1. Cu_i in amorphous TeO2, q = -1, ensemble mean over amorphous models, lowest-energy site in each: r2SCAN (remark: a learned potential made the glass) Bader charge of Cu 0.61 e, net spin moment 0 μB
2. adsorbed H2O on a dried amorphous SiO2 surface having strained, exposed Si atoms and 1.4 free OH groups per nm², undissociated, 0.69 molecules/nm²: ωB97M-V//r2SCAN+rVV10 (remark: the same calculation in r2SCAN+rVV10 missed its lab check; one small patch, and a learned potential made the glass; the surface is metastable, as it has a lower form; at best metastable, as a reacted form is lower in r2SCAN+rVV10) adsorption energy (negative if bound) -1.04 eV
3. the aqueous equilibrium [Al(C2O4)(H2O)4]⁺ + C2O4²⁻ ⇌ [Al(C2O4)2(H2O)2]⁻ + 2 H2O, ligand, in any protonation state: oxalate: ωB97M-V/SMD//B3LYP-D4 with 12 explicit outer waters (remark: this method missed its lab check; the method's mean absolute error on like measurements is 1.8 log units) log10 of the binding constant at 25 °C 5.1, standard Gibbs energy of reaction at 25 °C -28.9 kJ/mol
4. single C-for-Co substitution 2.1 Å under the mixed Al–Co termination of CoAl(110), carbon relaxes away from the ideal site: r2SCAN+rVV10 on rescaled rev-vdW-DF2 geometries (remark: the same calculation in rev-vdW-DF2 missed its lab check on pure metals; the slab may have a lower magnetic state) substitution energy (C taken from gaseous CH4 minus 2 H2, Co returned to ferromagnetic solid Co) 3.87 eV, segregation energy (from the like site 4.1 Å deep, negative if this site is favored) -1.90 eV
5. an O vacancy near the interface of amorphous HfO2 on amorphous InGa3Zn2O8, 2.6 Å into the amorphous InGa3Zn2O8 from interface 2, total charge +2, reaction: H in the O vacancy + H on a nearby anion → the vacancy + H2: r2SCAN + harmonic transition-state theory (remark: one path at one site in one model; the reactants have a lower arrangement; only H's modes are counted; no tunnelling; not checked against measurements) kinetic isotope effect on the forward rate, hydrogen over deuterium (at 125 °C) 2.7, kinetic isotope effect on the forward rate, hydrogen over deuterium (at 400 °C) 2.0
6. amorphous silicon oxycarbide with 9% C and no H (modelled as Si42C10O64), one Xe atom, at one cell's lowest site, centred 3.56 Å from the nearest atom of the undisturbed glass, closest contact Xe to O 3.57 Å: r2SCAN on r2SCAN+rVV10 geometries (remark: not checked against measurements; the glass is a bond-switching model) solution energy (from the free gas, negative if bound) -0.07 eV
7. amorphous Ga2O3 (a-Ga2O3), Ga atom (with a share of the trapped electrons; neighbours O at 1.92, 1.94 and 1.97 Å; nearest metal Ga at 2.87 Å; 1.43 Å from the defect) at an O vacancy (charge 0; the missing O was bonded to 4 Ga; nearest metals Ga at 1.4 Å, Ga at 2.0 Å, Ga at 2.1 Å, Ga at 2.2 Å and Ga at 3.4 Å): r2SCAN ΔSCF (remark: not checked against measurements; a learned potential made the glass) core-level Ga 2p binding-energy shift (relative to its element's mean in the defect-free film) -0.96 eV
8. gas-phase reaction Ti(iBu)Cl3 → TiCl3 + iBu: a collision-limit estimate on PBE0-D3(BJ) (remark: not checked against measurements) log10 of an upper bound on the high-pressure rate constant in s⁻¹ (200 °C) -2.5, log10 of an upper bound on the high-pressure rate constant in s⁻¹ (300 °C) 1.5, log10 of an upper bound on the high-pressure rate constant in s⁻¹ (400 °C) 4.2
9. a free-standing (101) film of 6 cation layers cut from tetragonal (P42/nmc) Hf0.5Zr0.5O2, indexed on a 3.6 × 3.6 × 5.2 Å cell, Hf and Zr in alternate planes, bare, doped with 2 N for O and 1 O vacancy per 45 Å² cell, dopants in the middle layers: r2SCAN+rVV10 (remark: not checked against measurements; the doped film is only metastable; the k-mesh can miss a band edge) ionisation energy (face with the higher vacuum level) 6.84 eV, ionisation energy (face with the lower vacuum level) 6.35 eV, electron affinity (face with the higher vacuum level) 3.15 eV, electron affinity (face with the lower vacuum level) 2.66 eV, calculated band gap (counting any surface states) 3.7 eV
10. the aqueous cleavage of the Ge-O bond of Ge(OH)3-OSi(OH)3 (a cluster model of SiGe's oxide) by acid hydrolysis with H3O⁺, 3 further explicit waters, etchant at 1 mol/L, associative path: PBE0-D3(BJ)/SMD//B3LYP-D4 (remark: this method missed its lab check; probably too high, as the hydronium must stay beside the bond) Gibbs energy of the reactant complex relative to the separated reactants (25 °C) 15.1 kJ/mol, Gibbs energy of the first intermediate relative to the separated reactants (adduct, 25 °C) 44.0 kJ/mol, Gibbs energy of the second intermediate relative to the separated reactants (adduct, 25 °C) 62.9 kJ/mol, Gibbs energy of the product complex relative to the separated reactants (25 °C) 31.2 kJ/mol
11. hexagonal molybdenum(IV) telluride, Cl interstitial defect (Cl_i): r2SCAN+rVV10 with HSE06 band edges (remark: a lower state may be missing) transition level above valence band (+1/-1) 0.38 eV, transition level below conduction band (+1/-1) 0.81 eV
12. amorphous oxide with a metal composition of In:Ga:Zn = 3:1:1, In atom (bonded to 5 O; to 6 O without the defect; 2.44 Å from the defect) at an O vacancy holding one H (charge +1; as H on metal; the missing O was bonded to 3 In and 1 Ga; nearest metals Ga at 2.0 Å, In at 2.3 Å, In at 2.4 Å, In at 2.5 Å and In at 2.9 Å): HSE06 on r2SCAN geometries (remark: such values missed their lab check, which had only other elements; a learned potential made the glass) quadrupole coupling C_Q of ¹¹⁵In 210 MHz
13. InGaZnO4 in a low-density amorphous state at 4.75 g/cm³, O atom (neighbours Ga at 1.85 Å (which has 3 O), Ga at 1.88 Å (4 O), In at 2.16 Å (5 O); 3.07 Å from the defect) at an O vacancy (charge +1; the missing O was bonded to 1 In and 2 Ga; nearest metals Ga at 1.9 Å, In at 2.2 Å, Ga at 2.6 Å, Zn at 3.2 Å and Zn at 3.3 Å): HSE06 on r2SCAN geometries (remark: not checked against measurements; a learned potential made the glass; this form is never the stable one in HSE06) isotropic ¹⁷O hyperfine coupling -65.2 MHz, principal ¹⁷O hyperfine value (smallest in size) -56.6 MHz, principal ¹⁷O hyperfine value (middle in size) -57.0 MHz, principal ¹⁷O hyperfine value (largest in size) -82.0 MHz
14. ZnO (P63mc) with Hf on 6.25% of the Zn sites (2.6×10²¹ cm⁻³), periodic array of neutral dopants, at the undoped r2SCAN lattice, no spin-orbit coupling: TASK on r2SCAN geometries (remark: the same calculation in HSE06 missed its lab check) optical effective mass along c (undoped host with as many electrons in rigid bands) 0.639 m_e, optical effective mass perpendicular to c (undoped host with as many electrons in rigid bands) 0.683 m_e
15. 3C-SiC (space group F-43m), Y on C's site, charge +3, Y relaxed off the site, no free-carrier scattering, 1e20 defects/cm³: r2SCAN + T-matrix and Boltzmann transport (remark: this method missed its lab check on dopants that give free carriers; the defect's scattering is probably a little low; may not be converged in the phonon mesh) lattice thermal conductivity at 300 K (with only the defect's force-constant change) 194 W/(m K)
16. 180° domain wall of (010) orientation in Hf0.964La0.018Ta0.018O2 in its polar orthorhombic Pca2_1 structure, tetragonal distortion of opposite sign in the two domains, polar layers at the same height, Pbca locally, 1 random configuration, cell size 168 sites: r2SCAN on r2SCAN+rVV10 geometries (remark: not checked against measurements; its three steps pass no La) mean barrier for the wall to move one step, held flat (with oxygen crossing the cation plane) 295 mJ/m²
17. the aqueous cleavage of the Si-N bond of Si(NH2)2F-NHSiH3 (a cluster model of silicon nitride) by water (helped by NH3), 3 further explicit waters, etchant at 1 mol/L, associative path: ωB97M-V/SMD//B3LYP-D4 (remark: this method missed its lab check; probably overstates the barrier, as another protonated group would leave first; another path, with a much lower barrier, may be taken instead; ωB97M-V's Si-N barriers are far below those from measured etch rates) gas-phase electronic part of the Gibbs energy barrier at 25 °C 112.0 kJ/mol, continuum solvation part of the Gibbs energy barrier at 25 °C -42.1 kJ/mol, zero-point part of the Gibbs energy barrier at 25 °C -14.6 kJ/mol, thermal enthalpy part of the Gibbs energy barrier at 25 °C 1.4 kJ/mol, entropic (-TΔS) part of the Gibbs energy barrier at 25 °C -5.0 kJ/mol
18. tantalum(III) nitride (space group P-6m2), WC-type phase, preloaded to 2 GPa in hydrostatic tension, then stretched along [2-1-10], other stresses kept at their preload values, stress and strain measured from the preloaded state: RPBE true tensile stress (at 1% tensile strain) 5.07 GPa, true tensile stress (at 2.5% tensile strain) 12.3 GPa, true tensile stress (at 5% tensile strain) 23.2 GPa, true tensile stress (at 7.5% tensile strain) 32.2 GPa, true tensile stress (at 10% tensile strain) 39.6 GPa, true tensile stress (at 12.5% tensile strain) 45.6 GPa
19. C2H4(ads) on Al3Sc(111) with Al/Sc termination: rev-vdW-DF2 (remark: this method missed its lab check on binding energies) harmonic free energy of adsorption at 10 Pa (200 °C) 0.22 eV, harmonic free energy of adsorption at 10 Pa (300 °C) 0.47 eV, harmonic free energy of adsorption at 10 Pa (400 °C) 0.72 eV
20. the gas-phase dissociative electron attachment e⁻ + IrCl2(OH) → IrCl2 + OH⁻: CCSD(T)//ωB97X-D3(BJ) (remark: not checked against measurements; a ground state's spin is unsure) thermochemical threshold energy at 0 K 0.83 eV
21. gas-phase dissociative electron attachment e⁻ + MoCpH(CO) → MoCpH⁻ + CO: B2GP-PLYP-D3(BJ)//ωB97X-D3(BJ) (remark: not checked against measurements) thermochemical threshold energy at 0 K 1.30 eV
22. La-Ga compound LaGa2 (space group P6/mmm), r2SCAN-relaxed structure: r2SCAN (remark: the lattice has imaginary phonons at 295 K in one or more functionals) mean Fermi velocity 5.63 ×10⁵ m/s
23. amorphous Al2O3 with 7.2 OH per nm², MoO2Cl2 adsorbed on a full inhibitor layer of benzotriazole (bound by benzotriazole + OH* → C6H4N3* + H2O; 3.6 per nm²), 1.11 nm² cell, gas at 10 Pa: transition-state theory on ωB97M-V//r2SCAN+rVV10 (remark: not checked against measurements; one patch of a glass that a learned potential made; the slab has a lower form; with estimated vibrations) log10 of the equilibrium fractional coverage by the intact molecule, ignoring reactions (400 °C) -9.3
24. gaseous Rh(NO), name: nitrosylrhodium: ωB97M-V without VV10//ωB97X-D3(BJ) dipole moment 3.17 D